r²SCAN predicts that Mg on Si's site next to interstitial O in beta-Si3N4 in P63/m (charge -2) has a Bader charge on a single N atom at 1.5 Å from the defect centre of -1.56 e, an average net Bader charge of 2 nitrogen atoms at a distance of 2.2 Å from the defect centre of -2.27 e, an average net Bader charge of 2 silicon atoms at a distance of 2.7 Å from the defect centre of 3.08 e, a Bader charge on a single N atom at 2.9 Å from the defect centre of -2.27 e, an average net Bader charge of 2 silicon atoms at a distance of 3.0 Å from the defect centre of 3.08 e and an average net Bader charge of 2 silicon atoms at a distance of 3.1 Å from the defect centre of 3.08 e.